First-principles data

Within PBE, Ni4PtGeSi2 [Pmm2] (2 + 2 superlattice) is found to have an average distance from Pt to its 10 nearest neighbors of 2.609 Å.
Within PBEsol, monoclinic GePt<sub>4</sub>Si<sub>3</sub> [Pm, #6] is found to have an average distance from Pt to its 10 nearest neighbors of 2.681 Å.